Calculated properties

Task: estimate the r2SCAN+rVV10 result for the V_O + 2H defect close to the a-SiO₂/1L-MoS₂ interface (1.8 Å deep in a-SiO₂, measured from interface 1) (remark: one site in one model; one charge is only metastable; the passivant doesn't stay bonded at the defect; includes a wider rearrangement of the stack; an unsure charge correction; the same calculation in HSE06 missed its lab check).
Answer: transition level above valence band of monolayer MoS2 (+4/+2) -0.48 eV and transition level above valence band of monolayer MoS2 (+4/0) -0.89 eV

Task: estimate the HSE06+D3(BJ) result for a V_O–N pair near the amorphous Al₂O₃/1L MoS₂ heterointerface (1.5 Å deep in a-Al₂O₃, measured from interface 1) (remark: one site in one model; includes a wider rearrangement of the stack; its depth differs with its charge; this method missed its lab check).
Answer: transition level above valence band of monolayer MoS2 (+1/0) 1.22 eV

Q: What does r2SCAN+rVV10 give for substitutional S on the O site near the interface of amorphous HfO₂ on monolayer MoS₂ (1.4 Å from interface 2 in a-HfO₂, coordinated by 3 Hf) (remark: one site in one model; a metastable level in HSE06; a nearby site is lower; a lower state of another sort isn't counted; includes a wider rearrangement of the stack; its depth differs with its charge; the same calculation in HSE06 missed its lab check)?
A: The transition level above valence band of monolayer MoS2 (+4/+3) is 0.77 eV.